DFT results

* ThRh<sub>2</sub>B<sub>2</sub>C (I4/mmm), (100) facet, 5.8 Å thin film: r2SCAN+SOC (remark: doubtful: it includes the strain energy of another functional's geometry) surface formation energy 2.32 J/m2
* SrAlSiH (P3m1), (11-20) facet, 16.8 Å thin film: HSEsol (remark: doubtful: it includes the strain energy of another functional's geometry) surface formation energy 1.06 J/m2
* In<sub>2</sub>PSb (Ima2), (100) facet, 10.9 Å thin film: r2SCAN+SOC (remark: doubtful: it includes the strain energy of another functional's geometry) surface formation energy 0.49 J/m2
* TiCu<sub>2</sub>Al (P6<sub>3</sub>/mmc), (10-10) facet, 7.1 Å thin film: EAM (force field) surface formation energy 1.54 J/m2
* Ca<sub>3</sub>Pd<sub>2</sub>Au<sub>7</sub> (C2/m), (100) facet, 13.5 Å thin film: PET-MAD-S 1.6 (machine-learned potential) surface formation energy 0.97 J/m2
* WFePt<sub>2</sub> (I4/mmm), (100) facet, 7.5 Å thin film: MACE-MPA-0 (machine-learned potential) surface formation energy 2.27 J/m2
* Zr<sub>5</sub>MoRh<sub>4</sub> (P4/mmm), (101) facet, 12.9 Å thin film: HSE12s (remark: doubtful: it includes the strain energy of another functional's geometry) surface formation energy 2.32 J/m2
* NiCu<sub>4</sub>Al<sub>2</sub> (R3m), (11-20) facet, 4.0 Å thin film: EAM (force field) surface formation energy 1.63 J/m2
* IrZnGa (P-62m), (10-10) facet, 14.4 Å thin film: PBEsol surface formation energy 1.58 J/m2
* Nb<sub>5</sub>Se<sub>4</sub> (I4/m), (101) facet, 12.9 Å thin film: r2SCAN surface formation energy 1.28 J/m2
* PtSeTe (C2/m), (010) facet, 6.0 Å thin film: HSE06 (remark: doubtful: it includes the strain energy of another functional's geometry) surface formation energy 0.84 J/m2
* Ba3CaMg2 (P4/mmm), (101) surface, 8.2 Å film: r2SCAN surface formation energy 0.46 J/m2
* BaSr (Fd-3m), (001) facet, 9.6 Å thin film: r2SCAN surface formation energy 0.34 J/m2
* GaAl<sub>3</sub>As<sub>2</sub>Sb<sub>2</sub> (P3m1), (11-20) facet, 6.3 Å thin film: r2SCAN surface formation energy 0.61 J/m2
* TlSbTeO<sub>6</sub> (P312), (11-20) facet, 7.9 Å thin film: r2SCAN surface formation energy 0.89 J/m2
* Pt<sub>4</sub>PdNi<sub>5</sub> (P4/mmm), (101) facet, 10.6 Å thin film: MACE-MPA-0 (machine-learned potential) (remark: doubtful: the cells may differ in a second way, such as a distortion that only some of them made, so their differences needn't come from the stated change) surface formation energy 2.03 J/m2
* Ru<sub>2</sub>Ir<sub>2</sub>CuAl<sub>3</sub> (R-3m), (11-20) facet, 6.3 Å thin film: PET-OMAD-S (machine-learned potential) surface formation energy 2.26 J/m2
* In<sub>4</sub>P<sub>3</sub>As (P3m1), (11-20) facet, 4.2 Å thin film: PBEsol+D3(BJ) (remark: doubtful: it includes the strain energy of another functional's geometry) surface formation energy 0.76 J/m2
* LuFe2Si2 (I4/mmm), (100) surface, 5.8 Å film: PBEsol surface formation energy 2.66 J/m2
* Zr<sub>4</sub>CSb<sub>2</sub>As (P-3m1), (11-20) facet, 5.4 Å thin film: PBEsol surface formation energy 1.63 J/m2
* TaNbC<sub>2</sub> (P4/nmm), (100) facet, 7.9 Å thin film: HSE06 (remark: doubtful: it includes the strain energy of another functional's geometry) surface formation energy 3.48 J/m2
* RaAgPoF (P4/nmm), (100) facet, 4.7 Å thin film: N12 surface formation energy 0.24 J/m2
* SrLa2SnO6 (P21/c), (001) surface, 12.0 Å film: MACE-MPA-0 (machine-learned potential) surface formation energy 0.77 J/m2
* Co<sub>4</sub>Pd<sub>2</sub>Ni (R3m), (11-20) facet, 3.9 Å thin film: PBEsol surface formation energy 2.33 J/m2